DFT results

- trigonal Ba3BiSb2O9 [P-3m1]: DFT (r2SCAN) permittivity at 633 nm (ε1) 3.2, permittivity at 633 nm (ε2) 1.7
- ErCuPb [P63mc]: DFT (r2SCAN) permittivity at 633 nm (ε1) 14, permittivity at 633 nm (ε2) 36